First-principles data

[r²SCAN+rVV10] adsorbed AlCl₃ on bare Pt(111), 0.94 intact molecules per nm²: surface preparation energy (distortion to the adsorption geometry) = 0.13 eV, adsorbate preparation energy = 1.33 eV, interaction energy of adsorbate and substrate frozen in their adsorbed geometries = -3.58 eV, non-local van der Waals contribution to the adsorption energy = -0.54 eV, zero-point vibrational energy difference upon adsorption = 0.02 eV, highest normal-mode wavenumber of the adsorbate in the harmonic approximation = 539 cm-1
[r²SCAN+rVV10] AlCl₃ adsorbed on amorphous Al₂O₃ with 7.2 F per nm², 0.90 intact molecules per nm² (remark: one small patch, and a learned potential made the glass; the surface is metastable, as it has a lower form; a bond of the surface opens): surface preparation energy (distortion to the adsorption geometry) = 1.02 eV, adsorbate preparation energy = 0.75 eV, interaction energy of adsorbate and substrate frozen in their adsorbed geometries = -3.74 eV, non-local van der Waals contribution to the adsorption energy = -0.27 eV, zero-point vibrational energy difference upon adsorption = 0.04 eV, highest normal-mode wavenumber of the adsorbate in the harmonic approximation = 620 cm-1
[r²SCAN+rVV10] Hf(OEt)4 adsorbed on amorphous SiO2 with 4.1 F per nm², 0.69 intact molecules per nm² (remark: one small patch, and a learned potential made the glass; the surface is metastable, as it has a lower form): surface preparation energy (distortion to the adsorption geometry) = 2.38 eV, adsorbate preparation energy = 0.97 eV, interaction energy of adsorbate and substrate frozen in their adsorbed geometries = -4.81 eV, non-local van der Waals contribution to the adsorption energy = -0.87 eV
[r²SCAN+rVV10] atomic Cl adsorbed on bare anatase TiO2(101), coverage of 0.86 × 10¹⁴ cm⁻²: surface preparation energy (distortion to the adsorption geometry) = 0.24 eV, interaction energy of adsorbate and substrate frozen in their adsorbed geometries = -0.94 eV, non-local van der Waals contribution to the adsorption energy = -0.14 eV, zero-point vibrational energy difference upon adsorption = 0.03 eV, highest normal-mode wavenumber of the adsorbate in the harmonic approximation = 193 cm-1
[r²SCAN+rVV10] N₂O on the bare Ta-terminated θ-TaN(0001) surface, 1.12 intact molecules per nm² (remark: the surface is metastable, as it has a lower form; at best metastable, as a reacted form is lower in r2SCAN+rVV10): surface preparation energy (distortion to the adsorption geometry) = 0.46 eV, adsorbate preparation energy = 4.10 eV, interaction energy of adsorbate and substrate frozen in their adsorbed geometries = -8.39 eV, non-local van der Waals contribution to the adsorption energy = -0.29 eV, zero-point vibrational energy difference upon adsorption = -0.03 eV, highest normal-mode wavenumber of the adsorbate in the harmonic approximation = 1018 cm-1
[r²SCAN+rVV10] CF2 adsorbed on GaN(0001), with OH on three in four of the top Ga atoms and H2O on the rest, coverage 0.95 per nm², intact (remark: the slab has an unscreened polarization field; the surface is metastable, as it has a lower form; at best metastable, as a reacted form is lower in r2SCAN+rVV10): surface preparation energy (distortion to the adsorption geometry) = 0.87 eV, adsorbate preparation energy = 0.33 eV, interaction energy of adsorbate and substrate frozen in their adsorbed geometries = -1.92 eV, non-local van der Waals contribution to the adsorption energy = -0.20 eV, zero-point vibrational energy difference upon adsorption = 0.07 eV, highest normal-mode wavenumber of the adsorbate in the harmonic approximation = 1056 cm-1
[r²SCAN+rVV10] W(CO)6 adsorbed on amorphous HfO2 with 6.7 OH per nm², coverage 0.84 per nm², intact (remark: one small patch, and a learned potential made the glass): surface preparation energy (distortion to the adsorption geometry) = 0.02 eV, adsorbate preparation energy = 0.02 eV, interaction energy of adsorbate and substrate frozen in their adsorbed geometries = -0.79 eV, non-local van der Waals contribution to the adsorption energy = -0.52 eV
[r²SCAN+rVV10] SiH2(NEt2)2 adsorbed on 4H-SiC(0001), with one OH on each top Si atom, 0.56 intact molecules per nm² (remark: an idealized termination): surface preparation energy (distortion to the adsorption geometry) = 0.01 eV, adsorbate preparation energy = 0.07 eV, interaction energy of adsorbate and substrate frozen in their adsorbed geometries = -0.74 eV, non-local van der Waals contribution to the adsorption energy = -0.54 eV
[r²SCAN+rVV10] Al(CH3)3 adsorbed on the bare Ru(101̄0) surface, 1.09 intact molecules per nm² (remark: partly dissociated, with a bond stretched by over 18%; at best metastable, as a reacted form is lower in r2SCAN+rVV10): surface preparation energy (distortion to the adsorption geometry) = 0.15 eV, adsorbate preparation energy = 3.12 eV, interaction energy of adsorbate and substrate frozen in their adsorbed geometries = -6.22 eV, non-local van der Waals contribution to the adsorption energy = -0.59 eV
[r²SCAN+rVV10] adsorbed H₂O on bare Mo(110), 0.89 intact molecules per nm² (remark: at best metastable, as a reacted form is lower in r2SCAN+rVV10): surface preparation energy (distortion to the adsorption geometry) = 0.06 eV, adsorbate preparation energy = 0.01 eV, interaction energy of adsorbate and substrate frozen in their adsorbed geometries = -0.87 eV, non-local van der Waals contribution to the adsorption energy = -0.14 eV, zero-point vibrational energy difference upon adsorption = 0.07 eV, highest normal-mode wavenumber of the adsorbate in the harmonic approximation = 3763 cm-1
[r²SCAN+rVV10] benzene adsorbed on bare Co(0001), 1.19 intact molecules per nm²: surface preparation energy (distortion to the adsorption geometry) = 0.19 eV, adsorbate preparation energy = 1.01 eV, interaction energy of adsorbate and substrate frozen in their adsorbed geometries = -2.99 eV, non-local van der Waals contribution to the adsorption energy = -0.68 eV
[r²SCAN+rVV10] SiH2(NEt2)2 adsorbed on bare monoclinic ZrO2(-111), 0.75 intact molecules per nm²: surface preparation energy (distortion to the adsorption geometry) = 0.74 eV, adsorbate preparation energy = 1.76 eV, interaction energy of adsorbate and substrate frozen in their adsorbed geometries = -4.52 eV, non-local van der Waals contribution to the adsorption energy = -0.87 eV
[r²SCAN+rVV10] Pt(MeCp)Me3 adsorbed on β-Si3N4(0001) with 6.0 OH and 6.0 NH per nm², 0.67 intact molecules per nm² (remark: the surface is metastable, as it has a lower form): surface preparation energy (distortion to the adsorption geometry) = 0.16 eV, adsorbate preparation energy = 0.06 eV, interaction energy of adsorbate and substrate frozen in their adsorbed geometries = -0.87 eV, non-local van der Waals contribution to the adsorption energy = -0.46 eV
[r²SCAN+rVV10] Ta(NMe2)5 adsorbed on Si(100)-(2×1), with one F on each dimer atom, coverage 0.85 per nm², intact (remark: at best metastable, as a reacted form is lower in r2SCAN+rVV10): surface preparation energy (distortion to the adsorption geometry) = 2.55 eV, adsorbate preparation energy = 1.63 eV, interaction energy of adsorbate and substrate frozen in their adsorbed geometries = -5.13 eV, non-local van der Waals contribution to the adsorption energy = -0.93 eV
[r²SCAN+rVV10] benzotriazole adsorbed on bare Cu(111), 1.14 intact molecules per nm²: surface preparation energy (distortion to the adsorption geometry) = 0.11 eV, adsorbate preparation energy = 0.06 eV, interaction energy of adsorbate and substrate frozen in their adsorbed geometries = -1.28 eV, non-local van der Waals contribution to the adsorption energy = -0.53 eV
[r²SCAN+rVV10] AlMe2(OiPr) adsorbed on bare TiN(100), 0.86 intact molecules per nm²: surface preparation energy (distortion to the adsorption geometry) = 0.32 eV, adsorbate preparation energy = 0.91 eV, interaction energy of adsorbate and substrate frozen in their adsorbed geometries = -4.11 eV, non-local van der Waals contribution to the adsorption energy = -0.70 eV